Calculated properties

crystal; system; theory; remark; transition level above valence band of GaSb (+1/0) [eV]; transition level above valence band of GaSb (0/-1) [eV]
Ga dangling bond with two Sb and one O back-bond near the Al2O3/Ga-terminated GaSb(001) interface; distance into GaSb from interface 1: 0.0 Å (upper cation-terminated (001) face of GaSb, Al2O3 overlayer); DFT (r2SCAN); "one site in one model; a metastable level in HSE06; the same calculation in HSE06 failed its lab check on Si and SiC"; 0.13; 0.12